DFT results

At the PBEsol level, the 180° domain wall on (010) in polar orthorhombic (Pca21) ZrO2 (with the tetragonal pattern reversed and the polar layers shifted by half a cell, strained across the polar axis by 0% along a and -3% along b) (remark: not checked against measurements) shows a wall energy of 190.4 mJ/m², an E_m of the whole wall for one step, with O retained in its cation tetrahedron of 466.5 mJ/m² and a polarization discontinuity across the wall, O retained in its cation tetrahedron of 121.6 μC/cm2. According to HSE06 on r²SCAN+rVV10 geometries, the 180° wall between polar domains on the (31-40) plane of wurtzite GaN (IDB* with kinks 3.5 u.c. apart, migration step = shift of the existing kinks, +2% biaxial strain ⊥ c) (remark: not checked against measurements) has a wall energy of 306.9 mJ/m² and an E_a for one-step motion of the whole domain wall, per unit area of 132.5 mJ/m².